{"formula": "α-cristobalite SiO2(101) with 4.9 single silanols per nm²", "case": "Si atom (in H5N2Si; bonded to 2 H and N, and to O of the surface) of the adsorbed product of the step O-SiH3* + N2H4 → O-SiH2(NHNH2)* + H2 (earlier: SiH3(NiPr2) binds at O-H and loses NiPr2 as HNiPr2), coverage 0.61 per nm²", "xc": "r²SCAN ΔSCF on r²SCAN+rVV10 geometries", "remark": "its lab check passed, but had no case like this; the product may have lower forms", "core-level Si 2p3/2 binding energy (from the vacuum level of the adsorbate-free surface, calibrated to one measured line) [eV]": 107.43, "core-level Si 2p3/2 binding-energy shift (relative to the substrate's own line) [eV]": -1.21, "initial-state part of the Si 2p3/2 shift (relative to the substrate's own line) [eV]": -1.20, "final-state (screening) part of the Si 2p3/2 shift (relative to the substrate's own line) [eV]": -0.01}
{"formula": "adsorbate-free β-Si3N4(0001)", "case": "Si atom (in F3Si; bonded to 3 F, and to N of the surface) of reacted SiF4 (split into F3Si (on N and Si) and F (on Si)), coverage = 0.67/nm2", "xc": "PBEsol ΔSCF on r²SCAN+rVV10 geometries", "remark": "its lab check passed, but had no case like this; the surface is metastable, as it has a lower form; other products may be lower", "core-level Si 2p3/2 binding energy (from the vacuum level of the adsorbate-free surface, calibrated to one measured line) [eV]": 110.08, "core-level Si 2p3/2 binding-energy shift (relative to the substrate's own line) [eV]": 3.36}
{"formula": "amorphous HfO2 surface at a coverage of 6.7 OH per nm²", "case": "Si atom (bonded to 2 H, and to 2 O and 2 Hf of the surface) of intact adsorbed SiH2, coverage = 0.84/nm2", "xc": "PBEsol ΔSCF on r²SCAN+rVV10 geometries", "remark": "its lab check passed, but had no case like this; one small patch, and a learned potential made the glass; at best metastable, as a reacted form is lower; a bond of the surface opens", "core-level Si 2p3/2 binding energy (from the vacuum level of the adsorbate-free surface, calibrated to one measured line) [eV]": 105.04}
{"formula": "bare NiSi(010), in the setting Pnma, whose b is the shortest axis", "case": "surface Si atom (bonded to 4 Ni and Si, and to Cl of the adsorbate; level with the adsorbate-free surface's top heavy atom) beside intact adsorbed GeCl4, coverage 0.89 per nm²", "xc": "RPBE ΔSCF on r²SCAN+rVV10 geometries", "remark": "its lab check passed, but had no case like this; the thin slab distorts; the surface is metastable, as it has a lower form; partly dissociated, with a bond stretched by over 18%; at best metastable, as a reacted form is lower", "core-level Si 2p3/2 binding energy (from the Fermi level, calibrated to one measured line) [eV]": 100.03, "core-level Si 2p3/2 binding-energy shift (relative to the substrate's own line) [eV]": 0.36}
{"formula": "bare amorphous Al2O3", "case": "Si atom (in C4H12NSi; bonded to N and 2 C, and to O of the surface) of reacted SiMe3(NMe2) (split into C4H12NSi (on Al and O) and CH3 (on Al)), coverage 0.90 per nm²", "xc": "HSE06 ΔSCF on r²SCAN+rVV10 geometries", "remark": "its lab check passed, but had no case like this; one small patch, and a learned potential made the glass; other products may be lower", "core-level Si 2p3/2 binding energy (from the vacuum level of the adsorbate-free surface, calibrated to one measured line) [eV]": 107.43}
{"formula": "clean Si0.5Ge0.5(100)-p(2×2) with buckled dimers", "case": "surface Si atom (bonded to Si and Ge, and to 2 O of the adsorbate; 0.8 Å below the adsorbate-free surface's top heavy atom) beside reacted RuO4 (split into ORu (on Ge and Si), 2 × O (on Ge and Si) and O (on Si)), coverage = 0.82/nm2", "xc": "HSE06 ΔSCF on r²SCAN+rVV10 geometries", "remark": "its lab check passed, but had no case like this; one random arrangement of the alloy; other products may be lower", "core-level Si 2p3/2 binding energy (from the vacuum level of the adsorbate-free surface, calibrated to one measured line) [eV]": 104.66, "core-level Si 2p3/2 binding-energy shift (relative to the substrate's own line) [eV]": 0.44}
{"formula": "Si(100)-(2×1), with one Br on each dimer atom", "case": "surface Si atom (bonded to 3 Si, and to C of the adsorbate; 2.0 Å below the adsorbate-free surface's top heavy atom) beside reacted InMe3 (split into C2H6BrIn (with Br from the slab, with no bond to the surface) and CH3 (on Si)), coverage 0.85 per nm²", "xc": "r²SCAN ΔSCF on r²SCAN+rVV10 geometries", "remark": "its lab check passed, but had no case like this; other products may be lower", "core-level Si 2p3/2 binding energy (from the vacuum level of the adsorbate-free surface, calibrated to one measured line) [eV]": 104.75, "core-level Si 2p3/2 binding-energy shift (relative to the substrate's own line) [eV]": 0.06, "initial-state part of the Si 2p3/2 shift (relative to the substrate's own line) [eV]": -0.17, "final-state (screening) part of the Si 2p3/2 shift (relative to the substrate's own line) [eV]": 0.23}
{"formula": "bare Al(111)", "case": "Si atom (in Cl2HSi; bonded to H and 2 Cl, and to Al of the surface) of reacted SiHCl3 (split into Cl2HSi (on Al) and Cl (on Al)), coverage 0.91 per nm²", "xc": "r²SCAN ΔSCF on r²SCAN+rVV10 geometries", "remark": "its lab check passed, but had no case like this; other products may be lower", "core-level Si 2p3/2 binding energy (from the Fermi level, calibrated to one measured line) [eV]": 101.06}